DFT results

## Bi₅As₄S (space group No. 71)
PET-OMat-S (machine-learned potential) results
formation energy from the elements: -0.01 eV per atom

## TaPd7 (space group I4/mmm), -1.5% biaxial strain in the (110) plane
GFN1-xTB (tight binding) results
strain energy Es: 4.585 meV per atom
mean in-plane stress σ∥ (positive = tensile): -3.315 GPa

## TiWAl10 (space group P312), +1% biaxial strain in the (0001) plane
MACE-MPA-0 (machine-learned potential) results
strain energy Es: 2.276 meV per atom
mean in-plane stress σ∥ (positive = tensile): 2.302 GPa

## Co₂FeNi₆ (space group No. 12)
r²SCAN results
volume per atom: 10.7 Å³ per atom